Simulation summary

Calculations on Al4PN2Sb in No. 115 with GGA-PBEsol yield an elastic constant C33 of 134.0 GPa, an elastic constant C44 of 43.31 GPa, a Poisson's ratio (Hill average) of 0.340, a longitudinal speed of sound in a polycrystal of 6.570 km/s, a transverse speed of sound in a polycrystal of 3.235 km/s and an elastic Debye temperature of 428.4 K.
With r²SCAN, we obtain for CaNiC in P42/mmc an elastic constant C33 of 131.1 GPa, an elastic constant C44 of 31.62 GPa, a Poisson's ratio (Hill average) of 0.299, a longitudinal speed of sound in a polycrystal of 6.510 km/s, a transverse speed of sound in a polycrystal of 3.485 km/s and an elastic Debye temperature of 461.7 K.
Calculations on Ta2Ti3Ir in No. 166 with HSE06 yield an elastic constant C33 of 388.4 GPa, an elastic constant C44 of 122.6 GPa, a Poisson's ratio (Hill average) of 0.271, a longitudinal speed of sound in a polycrystal of 5.370 km/s, a transverse speed of sound in a polycrystal of 3.010 km/s and an elastic Debye temperature of 390.8 K.
Calculations on TaVB4 in P6/mmm with GGA-PBEsol yield an elastic constant C33 of 488.6 GPa, an elastic constant C44 of 238.9 GPa, a Poisson's ratio (Hill average) of 0.196, a longitudinal speed of sound in a polycrystal of 8.264 km/s, a transverse speed of sound in a polycrystal of 5.084 km/s and an elastic Debye temperature of 822.4 K.